[HSEsol] AuInNiSn (C2/m, monoclinic): calculated VBM–CBM gap = 0.00 eV
[PET-OMat-S (machine-learned potential)] GeLaNi2Sb (P4/nmm, tetragonal), (110) slab, 6.4 Å slab: surface energy per unit area = 1.03 J m⁻²
[BEEF-vdW] Nb4Si3Ta (I4/mcm, tetragonal) (remark: doubtful: it includes the strain energy of another functional's geometry): formation energy from the elements = -0.64 eV per atom
[DFT-HSE06] Nb2O8TaV (P2/m, monoclinic), iron incorporated on the niobium sublattice (Fe_Nb), site fraction 1/4: density of electronic states g(E) within roughly 0.4 eV on either side of the Fermi level = 0.003 states/eV per atom, net μ_spin per cell = 9 Bohr magnetons, largest atomic spin magnetic moment = 3.549 Bohr magnetons
[DFT-r2SCAN] bismite (bismuth trioxide): hole effective mass mh* harmonically averaged over directions = 1.197 m_e
[DFT-HSE06] AuCuGaSc (F-43m, cubic): calculated VBM–CBM gap = 0.00 eV
[HISS] PtNi3Al6 (P3m1), (11-20) surface, 6.1 Å film: calculated VBM–CBM gap = 0.00 eV
[r²SCAN+SOC] Hf5MoRu4 (P4/mmm, tetragonal), (101) slab, 9.5 Å slab (remark: doubtful: it includes the strain energy of another functional's geometry): surface energy per unit area = 2.92 J m⁻²
[DFT-r2SCAN] BrCs5H4 (C2/m, monoclinic): V/N = 36.2 Å³ per atom
[r²SCAN+D3(BJ)] In7GaSe8 (R3m): V/N = 28.9 Å³ per atom
[DFT-HSE06] S4Se3SiY8 (R-3m, rhombohedral), chlorine incorporated on the selenium sublattice (ClSe), site fraction 1/6: ΔE_sub = 1.23 eV
[PET-OMat-S (machine-learned potential)] Ag4Ga3InLa2 (P-4m2, tetragonal), neutral missing gallium atom (VGa) (4-fold site), 30-atom supercell, referenced to the pure elements: formation energy = 1.27 eV
[DFT-HSE06] MgSc3N (P1), O substituting for N (site 2 of 2), 1 in 6: ΔE_sub = -2.01 eV
[DFT-HSE06] BaGa3Pt (I4mm, tetragonal), neutral missing platinum atom (VPt), 25-atom supercell, referenced to the pure elements (remark: doubtful: it includes the strain energy of another functional's geometry): formation energy = 2.45 eV
[DFT-r2SCAN] C2N4Si (Pn-3m, cubic), gallium incorporated on the carbon sublattice (GaC), site fraction 1/16: calculated widest DOS gap near the Fermi level EF = 3.858 eV
[PET-OMat-S+D3(BJ) (machine-learned potential)] In4Se3S (P63mc), Bi substituting for Se (site 3 of 3), 1 in 18: ΔE_sub = 2.03 eV